First-principles data

Within r²SCAN, Ta2Ru3Zn (P4/mmm) is found to have a V/N of 15.0 Å³ per atom.